HSE predicts that As substituting for S (site 4 of 4) in Pb2SnS2Se (Pm) (1 in 8) has a theoretical electronic gap between occupied and empty levels of 0.000 eV.
r²SCAN gives the (11-20) RhPd2In6 surface (P-3m1) (film 8.9 angstroms in thickness) an average nearest-neighbour interatomic distance of 2.700 Å, a film thickness measured between the outermost atomic centers of 6.905 Å and a shortest interatomic distance of 2.674 Å.
PET-OMAD-S (machine-learned potential) gives Ti3Cu2Al4 (C2/m) a V/N of 15 A^3/atom.
GGA-PBEsol gives the (110) Nb5In surface (P4/mmm) (film 4.8 angstroms in thickness) an E_surf of 2.0 J m⁻².